First-principles data

formula  case  theory  remark  result
amorphous Ga2O3  Ga atom (bonded to 4 O; 3.97 Å from the defect) at an O vacancy holding one H (charge +1; as H on metal; the missing O was bonded to 3 Ga; nearest metals Ga at 1.8 Å, Ga at 2.2 Å, Ga at 2.3 Å, Ga at 3.1 Å and Ga at 3.6 Å)  LAK on r2SCAN geometries  such values missed their lab check; a learned potential made the glass  quadrupole coupling C_Q of ⁷¹Ga 22.2 MHz
amorphous oxide of In and Ga in the atomic ratio 1:1  Ga atom (bonded to 6 O at 1.86 to 2.21 Å), undefected host, quenched structure no. 6  r²SCAN  such values missed their lab check; a learned potential made the glass  quadrupole coupling C_Q of ⁷¹Ga -22.0 MHz; field-gradient asymmetry η 0.28
non-crystalline In–Ga–Zn oxide with [In]:[Ga]:[Zn] = 1:1:4  Ga atom (bonded to 4 O; 2.76 Å from the defect) at interstitial H (charge -1; as a hydroxyl; nearest metals Zn at 2.3 Å, Zn at 2.7 Å, Zn at 2.7 Å, Ga at 2.8 Å and In at 2.8 Å)  HSE06 on r2SCAN geometries  such values missed their lab check; a learned potential made the glass; metals trap two of the electrons, and in HSE06 such forms are almost never as stable as charge +1; includes a lasting rearrangement of the glass; the sign means little, as η is near 1  quadrupole coupling C_Q of ⁷¹Ga -6.1 MHz
amorphous oxide of In and Ga in the atomic ratio 1:2  Ga atom (with a share of the trapped electrons; neighbours O at 1.92, 1.94, 2.00 and 2.04 Å; nearest metal Ga at 2.49 Å; 3.25 Å from the defect) at interstitial H (charge -1; as a hydroxyl; nearest metals Ga at 2.4 Å, In at 2.6 Å, Ga at 2.7 Å, Ga at 2.8 Å and Ga at 3.1 Å)  LAK on r2SCAN geometries  such values missed their lab check; a learned potential made the glass; metals trap two of the electrons, and in HSE06 such forms are almost never as stable as charge +1; includes a lasting rearrangement of the glass  quadrupole coupling C_Q of ⁷¹Ga -14.7 MHz; field-gradient asymmetry η 0.21
amorphous oxide of In and Ga in the atomic ratio 2:1  Ga atom (bonded to 5 O at 1.89 to 2.00 Å), undefected host, quenched structure no. 3  HSE06 on r2SCAN geometries  such values missed their lab check; a learned potential made the glass  quadrupole coupling C_Q of ⁷¹Ga 15.5 MHz
amorphous oxide of Ga and Zn in the atomic ratio 2:1  Ga atom (bonded to 4 O; 3.10 Å from the defect) at interstitial H (charge -1; as H on metal; nearest metals Zn at 1.7 Å, Zn at 1.7 Å, Ga at 2.5 Å, Ga at 3.1 Å and Ga at 3.3 Å)  LAK on r2SCAN geometries  such values missed their lab check; a learned potential made the glass; usually not the lowest form at this charge; includes a lasting rearrangement of the glass  quadrupole coupling C_Q of ⁷¹Ga -17.1 MHz
non-crystalline In–Ga–Zn oxide with [In]:[Ga]:[Zn] = 2:1:3  Ga atom (with a share of the trapped electrons; neighbours O at 1.86, 1.88 and 1.94 Å; nearest metal Zn at 2.53 Å; 1.56 Å from the defect) at an O vacancy (charge 0; the missing O was bonded to 1 Ga and 3 Zn; nearest metals Ga at 1.6 Å, Zn at 1.7 Å, Zn at 1.9 Å, Zn at 2.4 Å and Zn at 3.4 Å)  HSE06 on r2SCAN geometries  such values missed their lab check; a learned potential made the glass  quadrupole coupling C_Q of ⁷¹Ga 15.6 MHz; field-gradient asymmetry η 0.08
amorphous In-Ga-Zn oxide (In:Ga:Zn = 3:1:2)  Ga atom (bonded to 4 O; 3.80 Å from the defect) at an O vacancy holding one H (charge -1; as H on metal; the missing O was bonded to 1 In and 2 Zn; nearest metals Zn at 1.8 Å, Zn at 2.0 Å, In at 2.1 Å, In at 3.3 Å and Ga at 3.4 Å)  HSE06 on r2SCAN geometries  such values missed their lab check; a learned potential made the glass; it may ionize in a larger cell; metals trap two of the electrons, and in HSE06 such forms are almost never as stable as charge +1  quadrupole coupling C_Q of ⁷¹Ga 15.1 MHz
amorphous oxide of In and Ga in the atomic ratio 1:5  Ga atom (bonded to 4 O and 1 H; to 4 O without the defect; 2.11 Å from the defect) at interstitial H (charge -1; as H on metal; nearest metals Ga at 1.6 Å, Ga at 2.1 Å, In at 2.9 Å, Ga at 3.0 Å and Ga at 3.0 Å)  LAK on r2SCAN geometries  such values missed their lab check; a learned potential made the glass; usually not the lowest form at this charge  quadrupole coupling C_Q of ⁷¹Ga -12.7 MHz
amorphous oxide of Ga and Zn in the atomic ratio 5:1  Ga atom (bonded to 4 O at 1.79 to 1.88 Å) (the higher in coupling of 2 such), undefected host, quenched structure no. 8  HSE06 on r2SCAN geometries  such values missed their lab check; a learned potential made the glass  quadrupole coupling C_Q of ⁷¹Ga -19.1 MHz
amorphous Ga-Zn oxide (Ga:Zn = 1:1)  Ga atom (neighbours O at 1.82, 1.87, 1.88, 2.08 and 2.28 Å; nearest metal Zn at 2.90 Å; 2.42 Å from the defect) at interstitial H (charge +1; as a hydroxyl; nearest metals Zn at 2.4 Å, Ga at 2.4 Å, Zn at 2.4 Å, Ga at 2.6 Å and Zn at 3.0 Å)  LAK on r2SCAN geometries  such values missed their lab check; a learned potential made the glass  quadrupole coupling C_Q of ⁷¹Ga 26.2 MHz; field-gradient asymmetry η 0.29
non-crystalline In–Ga–Zn oxide with [In]:[Ga]:[Zn] = 1:4:1  Ga atom (bonded to 5 O at 1.87 to 2.08 Å), undefected host, quenched structure no. 4  HSE06 on r2SCAN geometries  such values missed their lab check; a learned potential made the glass  quadrupole coupling C_Q of ⁷¹Ga -18.6 MHz